DFT results

An In atom (bonded to 5 O; 2.83 Å from the defect) at an O vacancy (charge +2; the missing O was bonded to 3 In and 1 Zn; nearest metals In at 2.3 Å, In at 2.5 Å, In at 2.6 Å, In at 2.8 Å and Zn at 2.9 Å) in amorphous ternary oxide containing indium and zinc in a mole ratio of 2 to 1 was studied in HSE06 on r²SCAN geometries (remark: such values missed their lab check, which had only other elements; a learned potential made the glass; includes a lasting rearrangement of the glass), where its nuclear quadrupole interaction constant C_Q(¹¹⁵In) equals 176 MHz. Within HSE06 on r²SCAN geometries, an In atom (bonded to 6 O; 3.39 Å from the defect) at interstitial H (charge +1; as a hydroxyl; nearest metals Ga at 2.3 Å, In at 2.6 Å, In at 2.8 Å, Ga at 3.1 Å and In at 3.2 Å) in amorphous indium gallium zinc oxide with an atomic ratio of In:Ga:Zn = 2:1:1 (remark: such values missed their lab check, which had only other elements; a learned potential made the glass; includes a lasting rearrangement of the glass) is found to have a nuclear quadrupole interaction constant C_Q(¹¹⁵In) of -261 MHz. An In atom (bonded to 5 O; to 6 O without the defect; 2.01 Å from the defect) at an O vacancy (charge 0; the missing O was bonded to 3 In; nearest metals In at 1.7 Å, In at 1.9 Å, In at 2.0 Å, In at 3.6 Å and Zn at 3.7 Å) in amorphous indium gallium zinc oxide with an atomic ratio of In:Ga:Zn = 3:1:1 was studied in DFT (r2SCAN) (remark: such values missed their lab check, which had only other elements; a learned potential made the glass), where its nuclear quadrupole interaction constant C_Q(¹¹⁵In) equals 182 MHz and its electric field gradient asymmetry parameter equals 0.50. Within DFT (r2SCAN), an In atom (bonded to 6 O; 3.25 Å from the defect) at an O vacancy holding one H (charge -1; as H on metal; the missing O was bonded to 2 In and 1 Ga; nearest metals Ga at 1.8 Å, In at 2.0 Å, In at 2.4 Å, In at 3.4 Å and In at 3.5 Å) in amorphous ternary oxide containing indium and gallium in a mole ratio of 2 to 1 (remark: such values missed their lab check, which had only other elements; a learned potential made the glass; it may ionize in a larger cell; metals trap two of the electrons, and in HSE06 such forms are almost never as stable as charge +1; includes a lasting rearrangement of the glass) is found to have a nuclear quadrupole interaction constant C_Q(¹¹⁵In) of 52 MHz and an electric field gradient asymmetry parameter of 0.69. An In atom (with a share of the trapped electrons; neighbours O at 2.07, 2.09, 2.18 and 2.40 Å; nearest metal In at 2.66 Å; 2.68 Å from the defect) at interstitial H (charge -1; as a hydroxyl; nearest metals Ga at 2.3 Å, Ga at 2.6 Å, In at 2.6 Å, Ga at 2.6 Å and In at 2.7 Å) in amorphous ternary oxide containing indium and gallium in a mole ratio of 1 to 1 was studied in DFT (r2SCAN) (remark: such values missed their lab check, which had only other elements; a learned potential made the glass; metals trap two of the electrons, and in HSE06 such forms are almost never as stable as charge +1; includes a lasting rearrangement of the glass), where its nuclear quadrupole interaction constant C_Q(¹¹⁵In) equals -321 MHz and its electric field gradient asymmetry parameter equals 0.61. Within LAK on r²SCAN geometries, an In atom (bonded to 5 O at 2.06 to 2.30 Å) in amorphous In-Ga-Zn oxide (In:Ga:Zn = 1:1:2) (defect-free, quenched sample 7) (remark: such values missed their lab check, which had only other elements; a learned potential made the glass) is found to have a nuclear quadrupole interaction constant C_Q(¹¹⁵In) of 319 MHz. An In atom (with a share of the trapped electrons; neighbours O at 2.14, 2.19, 2.24 and 2.25 Å; nearest metal In at 2.91 Å; 2.26 Å from the defect) at an O vacancy holding one H (charge -1; as H on metal; the missing O was bonded to 2 In and 2 Zn; nearest metals Zn at 1.7 Å, Zn at 2.0 Å, In at 2.3 Å, In at 2.4 Å and Ga at 3.5 Å) in amorphous indium gallium zinc oxide with an atomic ratio of In:Ga:Zn = 5:1:3 was studied in LAK on r²SCAN geometries (remark: such values missed their lab check, which had only other elements; a learned potential made the glass; it may ionize in a larger cell; metals trap two of the electrons, and in HSE06 such forms are almost never as stable as charge +1), where its nuclear quadrupole interaction constant C_Q(¹¹⁵In) equals -220 MHz and its electric field gradient asymmetry parameter equals 0.78. Within HSE06 on r²SCAN geometries, an In atom (neighbours O at 2.13, 2.13, 2.18, 2.26, 2.32 and 2.32 Å; nearest metal In at 3.17 Å; 3.32 Å from the defect) at an O vacancy (charge +2; the missing O was bonded to 4 In; nearest metals In at 2.1 Å, In at 2.3 Å, In at 2.6 Å, In at 2.7 Å and In at 3.3 Å) in amorphous In2O3 (remark: such values missed their lab check, which had only other elements; a learned potential made the glass) is found to have a nuclear quadrupole interaction constant C_Q(¹¹⁵In) of 113 MHz and an electric field gradient asymmetry parameter of 0.57. An In atom (bonded to 5 O at 2.07 to 2.29 Å) in amorphous indium gallium zinc oxide with an atomic ratio of In:Ga:Zn = 5:1:6 (defect-free, quenched sample 5) was studied in r²SCAN with semicore states (remark: such values missed their lab check, which had only other elements; a learned potential made the glass), where its nuclear quadrupole interaction constant C_Q(¹¹⁵In) equals -265 MHz. An In atom (bonded to 6 O; 3.80 Å from the defect) at an O vacancy with one H 5.5 Å away (charge +1; as H on metal; the missing O was bonded to 1 In and 2 Ga; the metals nearest to the vacant site are Ga at 1.8 Å, Ga at 2.1 Å, In at 2.3 Å, Ga at 2.8 Å and Ga at 3.3 Å) in amorphous In-Ga-Zn oxide (In:Ga:Zn = 2:3:1) was studied in HSE06 on r²SCAN geometries (remark: such values missed their lab check, which had only other elements; a learned potential made the glass), where its nuclear quadrupole interaction constant C_Q(¹¹⁵In) equals 96 MHz. Within LAK on r²SCAN geometries, an In atom (bonded to 4 O; 3.77 Å from the defect) at interstitial H (charge +1; as a hydroxyl; nearest metals Zn at 2.3 Å, In at 2.4 Å, In at 2.4 Å, In at 2.6 Å and In at 3.7 Å) in amorphous In-Zn oxide (In:Zn = 5:1) (remark: such values missed their lab check, which had only other elements; a learned potential made the glass) is found to have a nuclear quadrupole interaction constant C_Q(¹¹⁵In) of 182 MHz. Within LAK on r²SCAN geometries, an In atom (bonded to 5 O; 3.19 Å from the defect) at an O vacancy (charge +2; the missing O was bonded to 2 In, 1 Ga and 1 Zn; nearest metals Ga at 2.1 Å, Zn at 2.4 Å, In at 2.4 Å, In at 2.7 Å and Ga at 3.0 Å) in amorphous indium gallium zinc oxide with an atomic ratio of In:Ga:Zn = 2:1:2 (remark: such values missed their lab check, which had only other elements; a learned potential made the glass; includes a lasting rearrangement of the glass; the sign means little, as η is near 1) is found to have a nuclear quadrupole interaction constant C_Q(¹¹⁵In) of 174 MHz.